First-principles data

* α-cristobalite SiO₂(101) surface with 4.9 single silanol groups per nm², C atom (in C10H10ClHf; bonded to H, 2 C and Hf; one of 10 alike) of the adsorbed product of the step O-H* + HfCp2Cl2 → O-Hf(C5H5)2Cl* + HCl, adsorption density 0.61 nm⁻²: PBEsol ΔSCF on r2SCAN+rVV10 geometries (remark: not checked against measurements; the product may have lower forms) core-level C 1s binding-energy shift (relative to C bonded to H, 2 C and Hf in gaseous HfCp2Cl2) 0.00 eV
* hydroxylated m-HfO₂(1̄11) with terminal and bridging OH coverages of 2.3 and 2.3 nm⁻², C atom (in C4H10Ga; bonded to 3 H and C; 2.0 Å above the adsorbate-free surface's top heavy atom) of the adsorbed product of the step O-H* + GaEt3 → O-GaEt2* + C2H6, adsorption density 0.76 nm⁻²: HSE06 ΔSCF on r2SCAN+rVV10 geometries (remark: not checked against measurements; the product may have lower forms) C 1s XPS chemical shift vs. C bonded to 3 H and one C in gaseous TEGa -0.78 eV